Simulation summary

We ran r²SCAN on the (101) surface plane of CaRuB [P4/nmm] (10.6 Å thick film) and found that its surface energy is 1.2 J/m².
When the (100) surface plane of TiW4 [I4/m] (10.6 Å thick film) is calculated with PBEsol, the surface energy is 3.7 J/m².
We ran PET-OMAD-S (machine-learned potential) on the (110) surface plane of In2GeSTe2 [I4mm] (8.9 Å thick film) (remark: doubtful: the cell's symmetry or starting geometry may have kept it from a lower structure) and found that its surface energy is 0.2 J/m².
We ran HSE06 on the (010) surface plane of Hf4RhPd [Cmmm] (10.5 Å thick film) (remark: doubtful: it includes the strain energy of another functional's geometry) and found that its surface energy is 2.6 J/m².
When the (110) surface plane of La4HfAs5 [I4] (13.3 Å thick film) is calculated with PET-OMat-S (machine-learned potential), the surface energy is 0.8 J/m².
We ran r²SCAN on the (100) surface plane of V3B2 [P4/mbm] (5.7 Å thick film) and found that its surface energy is 4.1 J/m².
When the (10-11) surface plane of Fe8Al3 [R-3m] (6.9 Å thick film) is calculated with SevenNet-l3i5 (machine-learned potential), the surface energy is 2.0 J/m².
When the (100) surface plane of WPd3 [I4/mmm] (3.8 Å thick film) is calculated with HSE06 (remark: doubtful: it includes the strain energy of another functional's geometry), the surface energy is 1.9 J/m².
We ran MACE-MPA-0 (machine-learned potential) on the (010) surface plane of double perovskite MgLa2PtO6 (5.6 Å thick film) and found that its surface energy is 1.2 J/m².
We ran rVV10 on the (010) surface plane of InAl4As3Sb2 [Cm] (4.2 Å thick film) (remark: doubtful: it includes the strain energy of another functional's geometry) and found that its surface energy is 0.6 J/m².
When the (100) surface plane of CaPdPtGe2 [I-4m2] (6.4 Å thick film) is calculated with r2SCAN+SOC, the surface energy is 1.0 J/m².
When the (001) surface plane of Au8Zn2Sn [C2/m] (12.8 Å thick film) is calculated with HSE06 (remark: doubtful: it includes the strain energy of another functional's geometry), the surface energy is 0.9 J/m².
When the (100) surface plane of TiTaMo4 [Cmmm] (8.9 Å thick film) is calculated with HSE06 (remark: doubtful: it includes the strain energy of another functional's geometry), the surface energy is 3.0 J/m².
When the (110) surface of RuPt5Pd4 [P4/mmm] (3.9 Å film) is calculated with PBEsol, the surface energy is 2.3 J/m².
When the (10-10) surface of Sc3IrGa5 [P-62m] (11.4 Å film) is calculated with HISS (remark: doubtful: it includes the strain energy of another functional's geometry), the surface energy is 1.7 J/m².
We ran HSE06 on the (100) surface plane of Zr2PtGe2 [P4/mbm] (9.8 Å thick film) (remark: doubtful: it includes the strain energy of another functional's geometry) and found that its surface energy is 1.7 J/m².
When the (010) surface of KNaTl2O2 [Cm] (7.1 Å film) is calculated with HSE06, the surface energy is 0.2 J/m².
When the (110) surface plane of Pt4Ag5 [I4/mmm] (12.0 Å thick film) is calculated with HSE06 (remark: doubtful: it includes the strain energy of another functional's geometry), the surface energy is 1.6 J/m².
When the (110) surface plane of V4CrCo [P4/mmm] (6.1 Å thick film) is calculated with PET-OMat-S (machine-learned potential), the surface energy is 2.7 J/m².
We ran HSE06 on the (100) surface of Cs2NbSeCl5 [I4mm] (10.9 Å film) and found that its surface energy is 0.1 J/m².
When the (10-10) surface of BaMgAu2Zn2 [P-3m1] (11.7 Å film) is calculated with HISS (remark: doubtful: it includes the strain energy of another functional's geometry), the surface energy is 1.0 J/m².
When the (110) surface plane of ordered Hg0.5Zn0.5Se [I-42d] (6.3 Å thick film) is calculated with r²SCAN, the surface energy is 0.3 J/m².
When the (010) surface plane of ordered Mg0.5Zn0.5S [Pnma] (9.1 Å thick film) is calculated with r²SCAN, the surface energy is 0.7 J/m².
When the (11-20) surface plane of Zr3NbC2N2 [R-3m] (4.8 Å thick film) is calculated with HSE06 (remark: doubtful: it includes the strain energy of another functional's geometry), the surface energy is 3.3 J/m².